With PBEsol, we obtain for Cs2Al2Se3S (Pm) (remark: doubtful) a hole eff. mass (directional harmonic avg.) of 2.292 m0.
Calculations on the magnesium ruthenium cobalt silicide MgRuCoSi (F-43m) (on the lattice of MgRuRhSi) with SCAN yield a magnetic moment per atom of 0.0 μ_B/atom.